Simulation summary

HoPdBi in F-43m by BEEF-vdW -> magnetic moment 1.19 μB per atom
Al2VO5 in No. 63, (010) surface plane, 9.3 Å film by HSE06 -> magnetic moment 0.12 μB per atom
KMnTe2 in No. 119, (100) surface plane, 6.4 Å film by r2SCAN -> magnetic moment 1.00 μB per atom
VCo in Pm-3m by LDA -> magnetic moment 0.90 μB per atom
KSmF4 in No. 62, (001) surface plane, 7.7 Å film by HSE06 -> magnetic moment 0.83 μB per atom
Fe2Si in No. 189, (10-10) surface plane, 5.6 Å film by PBEsol -> magnetic moment 1.37 μB per atom
Fe6CoPd5 in Immm, (001) surface, 16.8 Å film by PBEsol -> magnetic moment 1.72 μB per atom
Ta2Fe3Co, (10-10) slab, about 12 Å thick (on the ordered crystal's own axes), with Mo for the outermost Fe by HSE03 (remark: doubtful: the cells may be in different spin or electronic states, so their differences needn't come from the stated change) -> magnetic moment 1.38 μB per atom
CrTaC2 in P4/mmm, (110) surface, 4.3 Å film by v2-sregTM (remark: doubtful) -> magnetic moment 0.41 μB per atom
Nb2Mn3Si in No. 194 by LDA -> magnetic moment 0.43 μB per atom
VSiO3 in No. 15, (001) surface plane, 5.0 Å film by HSE03 (remark: not the ground state) -> magnetic moment 0.40 μB per atom
FeIr2Pd in No. 160, (11-20) surface plane, 4.0 Å film by r2SCAN -> magnetic moment 0.94 μB per atom
In2MnHf2S6 in No. 12 by HSE12s -> magnetic moment 0.45 μB per atom
Hf2CrN3 in No. 71 by HSE06 -> magnetic moment 0.48 μB per atom
Co2Pt2NiAl in No. 12 by r2SCAN -> magnetic moment 0.78 μB per atom
TbRh2Ge2 in I4/mmm, (100) surface, 6.1 Å film by PBEsol -> magnetic moment 1.17 μB per atom
CrRh2 in No. 141, (001) surface plane, 16.9 Å film by r2SCAN (remark: doubtful) -> magnetic moment 0.65 μB per atom
Co3Al in No. 225 by PBEsol -> magnetic moment 0.99 μB per atom
VTeI in No. 11, 2D form, 1 layer by PBEsol+SOC -> magnetic moment 0.67 μB per atom
PdNi4 in No. 87, (110) surface plane, 4.0 Å film by r2SCAN -> magnetic moment 0.77 μB per atom
SrMnGe in No. 129, (100) surface plane, 6.0 Å film by PBEsol -> magnetic moment 0.77 μB per atom
Fe4ZnGa in No. 12, (100) surface plane, 3.5 Å film by HISS -> magnetic moment 2.13 μB per atom
FeBi2F8 in No. 12 by HLE16 -> magnetic moment 0.36 μB per atom
ZrTiAg, (100) slab, about 9 Å thick, with Cu for the outermost Ag by r2SCAN -> magnetic moment 0.26 μB per atom
YAu, (100) film, about 11 Å thick, with Co for the outermost Au by HSE06 -> magnetic moment 0.22 μB per atom
BaSrZrMnO6 in F-43m by DD-RSH-CAM (remark: not the ground state) -> magnetic moment 0.30 μB per atom
Cu2Ge3O8 in No. 12, (100) surface plane, 14.4 Å film by HSE06 (remark: not the ground state) -> magnetic moment 0.15 μB per atom
CsFe2SbP in No. 63 by TM -> magnetic moment 0.30 μB per atom
Ru2Co2NiSi10, (110) film, about 9 Å thick (on the ordered crystal's own axes), with V for the outermost Co by r2SCAN -> magnetic moment 0.12 μB per atom
YNpH4 in No. 123 by r2SCAN (remark: doubtful: the cells may be in different spin or electronic states, so their differences needn't come from the stated change) -> magnetic moment 0.68 μB per atom
Zr4N, (110) slab, about 11 Å thick, with Ti for the outermost Zr by PBEsol -> magnetic moment 0.19 μB per atom
MoSn4S10 in No. 12, 2D form, 2 layers by HSE06 -> magnetic moment 0.13 μB per atom